amorphous indium gallium zinc oxide with an atomic ratio of In:Ga:Zn = 10:1:1, In atom (neighbours O at 2.13, 2.13, 2.18, 2.22, 2.23 and 2.29 Å; nearest metal Ga at 3.10 Å), pristine, quenched model 2 / r2SCAN (remark: not checked against measurements; a learned potential made the glass) / initial-state contribution to the In 1s binding energy shift from the average over In atoms in the defect-free film 0.18 eV
the reaction MoOI4* → MoI4* + O* on Mo/Si-terminated tetragonal MoSi2(110) / rev-vdW-DF2 / length of the breaking Mo-O bond in the transition state 3.44 Å / magnitude of the TS imaginary frequency with the slab atoms held fixed 20 cm⁻¹ / net Bader charge on the adsorbate in the activated complex -2.15 e / zero-point vibrational energy correction to the forward reaction barrier -0.02 eV
amorphous indium gallium zinc oxide (In:Ga:Zn = 2:1:2 in atomic ratio) with interstitial oxygen, at a site where it rests at charge 0 as a peroxide ion, with O bonded to Ga at 1.93 Å, In at 2.32 Å, In at 2.50 Å, and O bonded to Ga at 1.99 Å, Zn at 2.05 Å, Fermi level at the conduction band minimum, against ½O2 / r2SCAN (remark: a learned potential made the glass; not checked against measurements, and a related check on crystals missed; one site in one model; includes a lasting rearrangement of the glass) / defect formation energy, q = -2 -0.30 eV
amorphous InGaZnO4, O atom (neighbours Ga at 1.93 Å (which has 4 O), In at 2.16 Å (5 O), In at 2.17 Å (6 O), In at 2.34 Å (6 O); 2.5 Å from the defect) at an O vacancy (charge 0; the missing O was bonded to 3 In and 1 Ga; nearest metals In at 1.8 Å, In at 2.0 Å, In at 2.2 Å, Ga at 2.4 Å and Ga at 3.3 Å), 1 eV broadening, energy scale calibrated to ZnO's measured peak / r2SCAN with a full core hole (remark: such values missed their lab check; a learned potential made the glass) / oxygen K-edge photoabsorption onset (defined by σ reaching 0.25 Mb) 531.89 eV / O K-edge XAS centroid (528–548 eV) 538.44 eV / location of the 1st of 3 maxima in the O K-edge absorption cross-section 534.1 eV / energy of the 2nd of 3 peaks in the O K-edge XANES 538.2 eV / position of the 3rd of 3 oxygen K-edge X-ray absorption peaks 540.2 eV
amorphous indium gallium zinc oxide with an atomic ratio of In:Ga:Zn = 1:3:2, Ga atom (bonded to 4 O; 3.61 Å from the defect) at interstitial H (charge +1; as a hydroxyl; nearest metals Ga at 2.3 Å, Zn at 2.4 Å, Ga at 3.3 Å, Zn at 3.3 Å and Zn at 3.4 Å) / LAK on r2SCAN geometries (remark: such values missed their lab check; a learned potential made the glass) / NQCC C_Q for Ga-71 -17.8 MHz
sinoite (Si2N2O), P(Si)–H(i) complex, charge +1, spin 1/2, about C1 symmetry, nucleus: O with 1 P at 1.55 Å and 1 Si at 1.68 Å, 2.4 Å from the atom with the most spin / HSE06 (remark: this charge is never the stable one) / principal component of A(¹⁷O) with the smallest absolute value -11.8 MHz / ¹⁷O principal hyperfine coupling constant (middle by magnitude) -11.8 MHz / ¹⁷O principal hyperfine coupling constant (largest in magnitude) -23.7 MHz / core-polarization contribution to the ¹⁷O isotropic hyperfine coupling constant 2.69 MHz
bare Ni(111), ordered monolayer of the thiol C2H6S (R-SH → RS* + ½ H2, R = ethyl), 4.81 molecules per nm², 1 per cell / optB88-vdW on rev-vdW-DF2 geometries (remark: not checked against measurements; noisy by about 0.05 eV) / work function Φ of the uncoated substrate 5.38 eV
Mg-for-Al substitution in the amorphous Al2O3 layer of an Mo(110)-electrode stack, at interface 1, 2.9 Å from the electrode's outer plane, bonded to 4 O, 8.9×10¹³ per cm² / HSE06 (remark: one site in one model; includes another atom's leaving its site) / Bader charge transfer from defect to electrode, in electrons gained by the electrode -0.52 / Bader effective charge of the Mg atom (negative = electrons gained) 1.76 e
a-Ga-Zn-O (cation ratio Ga:Zn = 1:5), O atom (bonded to 1 Ga and 3 Zn; 3.68 Å from the defect) at interstitial H (charge -1; as a hydroxyl; nearest metals Zn at 2.4 Å, Zn at 2.4 Å, Zn at 2.4 Å, Ga at 2.9 Å and Zn at 2.9 Å) / r2SCAN (remark: such values missed their lab check; a learned potential made the glass; metals trap two of the electrons, and in HSE06 such forms are almost never as stable as charge +1) / nuclear quadrupole coupling constant C_Q of ¹⁷O 3.36 MHz / EFG asymmetry parameter η 0.76
the gas-phase dissociation Nb(NH2)4 → Nb(NH2)3 + NH2 / CCSD(T)//ωB97X-D3(BJ) (remark: not checked against measurements) / bond dissociation energy D_0 3.98 eV
zinc-blende GaAs (F-43m), N on As's site next to a vacancy of As, charge 0, spin 1/2, about C1 symmetry, nucleus: Ga with 1 N at 2.07 Å and 2 As at 2.56 Å, with the most spin / r2SCAN on HSE06 geometries (remark: this charge is never the stable one; the isotropic part lacks core polarization; in a test radical the isotropic part was over 25% off the all-electron value) / gallium-69 contact hyperfine constant 2238 MHz / anisotropic part (A∥ − a_iso)/2 of the ⁶⁹Ga hyperfine interaction 65.6 MHz
amorphous SiO2 surface bearing 4.1 OH groups per nm², tetrakis(dimethylamido)hafnium adsorbed on a full inhibitor layer of dichlorodimethylsilane (bound by SiMe2Cl2 + H* → SiC2H6Cl* + HCl; 2.8 per nm²), less one molecule per cell,, cell footprint 1.45 nm² / optB88-vdW//r2SCAN+rVV10 (remark: not checked against measurements; one patch of a glass that a learned potential made; the slab has a lower form) / energy change on adsorption of the intact molecule (negative if bound) -1.09 eV
(0001) surface of wurtzite CoO bearing 5.7 bridging OH groups per square nanometre, representing cobalt native oxide, H2O adsorbed on a full inhibitor layer of aniline (bound by aniline + OH* → C6H6N* + H2O; 3.6 per nm²), cell footprint 1.40 nm² / r2SCAN+rVV10 (remark: this method missed its lab check on layers' densities and losses; includes a rearrangement of the surface) / energy change on adsorption of the intact molecule (negative if bound) -0.91 eV
gas-phase reaction Si(CH3)2(N(CH3)2)2 + cyclo[OSiH2OSiH2OSiH2] → Si(CH3)2(N(CH3)2)(OSiH2OSiH2OSiH2N(CH3)2), second reactant: a molecular model of a siloxane ring of three Si; surface modeled: silica / ωB97M-V//ωB97X-D3(BJ) / Eckart tunneling coefficient of the highest-lying transition state at 100 °C 1 / Eckart tunneling coefficient of the highest-lying transition state at 200 °C 1 / Eckart tunneling coefficient of the highest-lying transition state at 300 °C 1 / Eckart tunneling coefficient of the highest-lying transition state at 400 °C 1
La-doped wurtzite Ga0.75Sc0.25N with La on 2.08% of cation sites, σ = 0, Ga35Sc12LaN48 SQS (one configuration), homogeneous P reversal, wurtzite → h-BN-like → inverted wurtzite / HSE06 on r2SCAN+rVV10 geometries / calculated electronic band gap (at the transition state) 2.64 eV
the gas-phase reaction NbCl4(SMe) → NbCl4 + SMe / PBE0-D3(BJ) (remark: not checked against measurements) / reaction enthalpy for bond cleavage at 298 K 199.8 kJ/mol / reaction entropy at 298 K and 1 bar 175 J/(mol K)
gaseous SH(NEt2)⁻, doublet, in loosely held pieces, anion of: (diethylamido)hydridosulfur / ωB97X-D3(BJ) / energy of zero-point vibrations 3.874 eV
Ru (P63/mmc), Ti migration by the vacancy mechanism, on Ru's site, paired with a vacancy of Ru / optB86b-vdW on r2SCAN geometries (remark: not checked against measurements) / barrier to long-range 3D migration 2.20 eV / peak energy of the highest impurity–vacancy exchange step, measured from the most strongly bound impurity–vacancy pair 0.70 eV / E_b(solute–vacancy), with E_b > 0 for attraction 0.10 eV
the second transition state in the aqueous cleavage of the Si-N bond of Si(NH2)3-N(SiH3)2 (a cluster model of silicon nitride) by HF2⁻, 3 further explicit waters, etchant at 1 mol/L, associative path; at this point: Si-N breaks and H transfer / B3LYP-D4/C-PCM / Si–N(leaving group) distance 3.110 Å / magnitude of the imaginary vibrational frequency 76 cm⁻¹
an adatom of O on free-standing monolayer SnSe (puckered) / rev-vdW-DF2 (remark: the same atoms are lower as another defect; depends on the cell's size; not checked against measurements) / binding energy of the free neutral atom to the sheet (positive if bound) 3.75 eV
HNEtMe adsorbed on Si(100)-(2×1), with one H on each dimer atom, non-dissociative adsorption, θ = 0.85 nm⁻² / rev-vdW-DF2//r2SCAN+rVV10 (remark: not checked against measurements) / E_slab+ads − E_slab − E_ads,free -0.32 eV
the reaction WOCl3* → WCl3* + O* on Si-terminated tetragonal WSi2(112) / r2SCAN+rVV10//rev-vdW-DF2 (remark: this method puts whole depositions too far uphill; the surface itself rearranges) / reaction energy E_rxn, non-interacting separate adsorbates -1.19 eV
molybdenum (110) surface with adsorbed (CH3)3CN, 1.12 nm² of surface per periodic cell / optB88-vdW//rev-vdW-DF2 (remark: not checked against measurements; a forced packing, past saturation) / mean formation energy per adsorbate at 4.5 per nm², referenced to CH4(g), NH3(g) and H2(g) 1.76 eV
bare Cu(111), full inhibitor layer of pivalic acid (bound by tBuCOOH → C5H9O2* + ½ H2), 1.48 nm² cell, 3.4 molecules per nm² / r2SCAN+rVV10 / largest pinhole diameter after desorption of the least strongly bound molecule 3.7 Å / A_vdW/A_surface, with A_vdW the area covered by the molecules' van der Waals spheres 0.88 / largest gap diameter 1.9 Å / mean molecular height above the surface, measured to the topmost atom 5.7 Å